crystal & space group & method & result \\
\hline
tetragonal BFe2Ni & I-4 & r²SCAN & magnetisation μ_0M 1.67 T; spin polarization ratio at the Fermi level -52 % \\
triclinic C10H18Cu3N4O16P4 & P-1 & r2SCAN+rVV10 & magnetisation μ_0M 0.023 T \\
full-Heusler Co2HfSi & - & r²SCAN & magnetisation μ_0M 0.45 T; spin polarization ratio at the Fermi level 100 % \\
monoclinic Np2S6Tl3Zr & C2/m & r2SCAN+rVV10 & magnetisation μ_0M 0.34 T; spin polarization ratio at the Fermi level 100 % \\
rhombohedral Cl4HgMn & R-3m & r2SCAN+U+rVV10 & magnetisation μ_0M 0.40 T \\
tetragonal FeMo2Ni & P4/mmm & r²SCAN & magnetisation μ_0M 0.30 T; spin polarization ratio at the Fermi level 3 % \\
orthorhombic Co3Fe2Si & Cmmm & r²SCAN & magnetisation μ_0M 1.86 T; spin polarization ratio at the Fermi level -2 % \\
rhombohedral LaY2Zr & R3m & r²SCAN & magnetisation μ_0M 0.003 T; spin polarization ratio at the Fermi level 1 % \\